Computed values

* tetragonal intermetallic NiCu4Al5 (#123), (101) face, 11.6 Å thin film: DFT (LDA) work function Φ 4.6 eV
* tetragonal intermetallic Pd4NiIn5 (#123), (101) face, 12.6 Å thin film: DFT-HSE06 work function Φ 4.4 eV
* hexagonal intermetallic Ba2Al (#189), (10-10) face, 22.7 Å thin film: DFT (LDA) work function Φ 0.6 eV
* orthorhombic intermetallic FeCoNi4 (#25), (110) face, 4.0 Å thin film: DFT-PBEsol work function Φ 5.1 eV
* monoclinic intermetallic Sr4RhAg (#15), (001) face, 11.5 Å thin film: DFT-HSE06 work function Φ 2.5 eV
* Ru3Pt5 (P4/mmm), (110) surface, 5.8 Å film: DFT (LDA) work function Φ 5.5 eV
* delta′-dititanium nitride, (101) face, 7.4 Å thin film: DFT (LDA) work function Φ 2.7 eV
* BaPtIn3 (P4/nmm), (100) surface, 7.2 Å film: vdW-DF3-opt1 work function Φ 3.8 eV
* hexagonal intermetallic Sc3RuGa2Al3 (#189), (10-10) face, 22.9 Å thin film: HSEsol work function Φ 3.7 eV
* tetragonal intermetallic Mg5AgSn4 (#123), (110) face, 9.4 Å thin film: DFT-r2SCAN work function Φ 3.8 eV
* monoclinic intermetallic RuNi4Al5 (#12), (100) face, 11.8 Å thin film: DFT-PBEsol work function Φ 4.4 eV
* intermetallic AuCu2Sn4, thin (0001)-oriented layer, thickness t ≈ 9 Å (ordered-cell indices), In substitution at the outermost Sn sites: DFT-r2SCAN (remark: doubtful) work function Φ 3.9 eV
* tetragonal strontium ruthenium silver phosphide SrRuAgP (#129), (100) face, 7.9 Å thin film: r2SCAN+rVV10 work function Φ 3.8 eV
* hexagonal zirconium oxide Zr3O (#182), (11-20) face, 11.2 Å thin film: DFT-HSE06 work function Φ 3.3 eV
* rhombohedral intermetallic Ti7Cr6 (#166), (10-11) face, 12.3 Å thin film: DFT-r2SCAN work function Φ 3.8 eV
* tetragonal intermetallic Sc5ZrAu4 (#123), (110) face, 9.3 Å thin film: r2SCAN+D3(BJ) work function Φ 3.6 eV
* orthorhombic intermetallic ScHfAg (#62), (001) face, 12.0 Å thin film: DFT-r2SCAN work function Φ 3.8 eV
* tetragonal intermetallic Ti2Pt2Pd (#127), (100) face, 14.6 Å thin film: rMS-RPBEl work function Φ 4.3 eV
* monoclinic intermetallic Pt2AuZn6 (#12), (010) face, 5.7 Å thin film: DFT-HSE06 work function Φ 4.4 eV
* tetragonal Hf4SiP (#124), (101) face, 6.0 Å thin film: DFT-r2SCAN work function Φ 3.3 eV
* orthorhombic intermetallic Ag4CuIn (#38), (010) face, 5.9 Å thin film: DFT-HSE06 work function Φ 4.2 eV
* iron germanide Fe2Ge, thin (110)-oriented layer, t ≈ 11 Å, outermost Fe atoms replaced with Co: DFT-PBEsol work function Φ 4.7 eV
* CaIn2SnBi2 (Pmc21), (110) surface, 12.7 Å film: HISS work function Φ 3.3 eV
* hexagonal intermetallic TiAg2 (#191), (10-11) face, 11.1 Å thin film: optB86b-vdW work function Φ 4.5 eV